monoclinic ordered AgGaSe<sub>1.5</sub>S<sub>0.5</sub> [C2, monoclinic], hole carriers | HSE06+SOC | maximum power factor divided by relaxation time at 300 K with a Seebeck coefficient magnitude of at least 100 μV/K 6.9 ×10¹⁰ W/(m K² s)